DFT results

Compound; Symmetry; System; Theory; Result
WC-type TaC; P-6m2; -; DFT (PBEsol); "near-Fermi-level density of states (DOS, window half-width ≈ 0.2 eV) 0.805 states/eV per atom; Fermi-surface average of vF 3.762 10⁵ m/s"
monoclinic ordered PtGe0.5Si0.5; P21/m; (010) facet, film 5.5 angstroms in thickness; DFT (PBE); near-Fermi-level density of states (DOS, window half-width ≈ 0.2 eV) 0.476 states/eV per atom
monoclinic ordered Ta0.8Nb0.2C; C2/m; (100) facet, film 13.7 angstroms in thickness; r2SCAN meta-GGA; near-Fermi-level density of states (DOS, window half-width ≈ 0.2 eV) 0.250 states/eV per atom
rhombohedral NiHg2CdPb2; R-3m; (11-20) facet, film 4.6 angstroms in thickness; DFT (PBEsol); near-Fermi-level density of states (DOS, window half-width ≈ 0.2 eV) 0.527 states/eV per atom